DFT results

Sodium substituting for aluminum (Na_Al) in ordered AlSb0.125As0.875 in No. 216 (ordered alloy, 16e, As×4 at 2.48 Å on average) was studied in r2SCAN, where its Bader charge of the Na atom in charge state -2 equals 0.79 e.